With HSE06+D3, we obtain for trigonal Cd2SeBr2 (space group P3m1) a calculated minimum direct energy gap of 1.43 eV and a density of 5.52 g/cm^3.
Calculations on tetragonal Na5CuO2Te (space group P4/mmm) with HSE06 yield a calculated minimum direct energy gap of 2.88 eV.
With HSE06, we obtain for triclinic (HF)3(NF3) (space group P1) a calculated minimum direct energy gap of 9.29 eV.
With HSE06, we obtain for tetragonal Li2HgSiTe4 (space group I-42m) a calculated minimum direct energy gap of 1.62 eV.
Calculations on orthorhombic Zn2SeIBr (space group C222) with HSE06+D3 yield a calculated minimum direct energy gap of 3.33 eV, a density of 4.95 g/cm^3 and a ΔE vs. competing phases of 8 meV atom⁻¹.
With HSE06, we obtain for SbOI (space group Pnma) a calculated minimum direct energy gap of 1.92 eV.
Calculations on rhombohedral NaF3 (space group R-3m) with HSE06 yield a calculated minimum direct energy gap of 4.25 eV.
Calculations on rhombohedral Au2SO3 (space group R-3) with HSE06 yield a calculated minimum direct energy gap of 2.82 eV.
Calculations on LaPS4 (space group I41/acd) with HSE06 yield a calculated minimum direct energy gap of 3.56 eV.
Calculations on cubic Tl3CuI4 (space group I-43m) with HSE06 yield a calculated minimum direct energy gap of 2.28 eV.
With HSE06, we obtain for tetragonal Rb2SeBr4 (space group P4/mmm) a calculated minimum direct energy gap of 2.47 eV.
With HSE06, we obtain for rhombohedral Bi2In2Te2Se3 (space group R-3m) a calculated minimum direct energy gap of 0.16 eV.
Calculations on trigonal K3Nb3O6(BO3)2 (space group P31m) with HSE06 yield a calculated minimum direct energy gap of 3.97 eV.
With HSE06, we obtain for tetragonal Ca2Pb7F18 (space group P42/mnm) a calculated minimum direct energy gap of 5.97 eV.
With HSE06, we obtain for fluoroperovskite caesium calcium fluoride a calculated minimum direct energy gap of 9.12 eV, a density of 4.06 g/cm^3 and a ΔE vs. competing phases of -10 meV atom⁻¹.
Calculations on monoclinic MgTeO4 (space group P21/c) with HSE06 yield a calculated minimum direct energy gap of 3.30 eV.
Calculations on rhombohedral Bi2CdHfO6 (space group R3) with HSE06 yield a calculated minimum direct energy gap of 4.43 eV, a density of 8.92 g/cm^3 and a ΔE vs. competing phases of 49 meV atom⁻¹.
With HSE06, we obtain for Sb2As2Se5I2 (space group C2) a calculated minimum direct energy gap of 1.48 eV.
Calculations on monoclinic Ge3Se2Br2 (space group Pc) with r²SCAN+rVV10 yield a calculated minimum direct energy gap of 1.00 eV.
With HSE06, we obtain for LiSi5BO12 (space group P21) a calculated minimum direct energy gap of 7.53 eV.
Calculations on Pb2HfSnO6 (space group R3) with r²SCAN yield a calculated minimum direct energy gap of 3.44 eV.
Calculations on orthorhombic LiCa2NF2 (space group Immm) with HSE06 yield a calculated minimum direct energy gap of 3.03 eV.
Calculations on trigonal Rb2SnF6 (rubidium hexafluorostannate(IV)) (space group P-3m1) with HSE06 yield a calculated minimum direct energy gap of 7.93 eV.
With HSE06, we obtain for Pr4O5Se (space group Cm) (remark: 4f levels left out) a calculated minimum direct energy gap of 4.52 eV.
Calculations on CdGaPS (space group R3m) with HSE06 yield a calculated minimum direct energy gap of 2.13 eV.
With r²SCAN, we obtain for LiCdBO3 (space group P-6) a calculated minimum direct energy gap of 3.06 eV.
Calculations on rhombohedral caesium lead fluoride with HSE06 yield a calculated minimum direct energy gap of 4.81 eV.
Calculations on GaAlCl4 (space group Pnna) with HSE06 yield a calculated minimum direct energy gap of 5.48 eV.
With HSE06, we obtain for monoclinic BaBiCuS3 (space group P21/m) a calculated minimum direct energy gap of 1.85 eV.
Calculations on BiRhS (space group Pca21) with HSE06 yield a calculated minimum direct energy gap of 1.06 eV.
With HSE06, we obtain for cubic Ca3Sc2Ti3O12 (space group Ia-3d) a calculated minimum direct energy gap of 5.76 eV.
With HSE06, we obtain for tetragonal LiAlPo2 (space group P-4m2) a calculated minimum direct energy gap of 1.28 eV.